{"formula": "Na₂ZrGe₂O₇", "sg": "P1̄", "xc": "r2SCAN", "net magnetization [μB/atom]": 0.00}
{"formula": "MgBe₂Se₃", "sg": "Fdd2", "xc": "r2SCAN", "net magnetization [μB/atom]": 0.00}
{"formula": "Sc(CH₃PO₃)F·H₂O", "sg": "P2₁2₁2₁", "xc": "r2SCAN", "net magnetization [μB/atom]": 0.00}
{"formula": "HfMoN₂", "sg": "Pnma", "xc": "HSE06", "net magnetization [μB/atom]": 0.00}